Computed values

Calculations on monoclinic NbV$_3$O$_8$ (Cm, No. 8) (at 600 kelvin) with r2SCAN+U yield a frequency below which heat is carried (50%) of 74 cm-1 and a frequency below which heat is carried (90%) of 288 cm-1.
With r2SCAN+U, we obtain for rutile-type cobalt(II) fluoride (at 600 kelvin) a frequency below which heat is carried (50%) of 94 cm-1 and a frequency below which heat is carried (90%) of 222 cm-1.
Calculations on CsCl-type RhIn (at 300 kelvin) with r²SCAN yield a frequency below which heat is carried (50%) of 100 cm-1 and a frequency below which heat is carried (90%) of 156 cm-1.
Calculations on tetragonal In$_2$GeSe (I$\bar{4}$2d, No. 122) (at 300 kelvin) with r2SCAN+rVV10 yield a frequency below which heat is carried (50%) of 30 cm-1 and a frequency below which heat is carried (90%) of 76 cm-1.
Calculations on D022 tantalum trialuminide (I4/mmm, No. 139) (at 600 kelvin) with r²SCAN yield a frequency below which heat is carried (50%) of 118 cm-1 and a frequency below which heat is carried (90%) of 280 cm-1.
With r2SCAN+rVV10, we obtain for rhombohedral TlYSe$_2$ (R$\bar{3}$m, No. 166) (at 300 kelvin) a frequency below which heat is carried (50%) of 32 cm-1 and a frequency below which heat is carried (90%) of 165 cm-1.
Calculations on rhombohedral CrV$_2$MoO$_6$ (R3, No. 146) (at 600 kelvin) with r2SCAN+U yield a frequency below which heat is carried (50%) of 91 cm-1 and a frequency below which heat is carried (90%) of 229 cm-1.
With r²SCAN, we obtain for orthorhombic Ca$_5$Ga$_6$O$_{14}$ (Cmc2$_1$, No. 36) (at 300 kelvin) a frequency below which heat is carried (50%) of 48 cm-1 and a frequency below which heat is carried (90%) of 166 cm-1.
With r²SCAN, we obtain for orthorhombic Cu$_4$ZnFeGe$_2$S$_8$ (Amm2, No. 38) (at 600 kelvin) a frequency below which heat is carried (50%) of 40 cm-1 and a frequency below which heat is carried (90%) of 73 cm-1.
Calculations on orthorhombic europium thioaluminate (Cccm, No. 66) (at 600 kelvin) with r²SCAN yield a frequency below which heat is carried (50%) of 100 cm-1 and a frequency below which heat is carried (90%) of 272 cm-1.
Calculations on monoclinic Cs$_2$Gd$_6$N$_2$Te$_7$ (C2/m, No. 12) (at 300 kelvin) with r2SCAN+rVV10 yield a frequency below which heat is carried (50%) of 30 cm-1 and a frequency below which heat is carried (90%) of 134 cm-1.
With r²SCAN, we obtain for gamma-manganese tetraphosphide (at 600 kelvin) a frequency below which heat is carried (50%) of 125 cm-1 and a frequency below which heat is carried (90%) of 233 cm-1.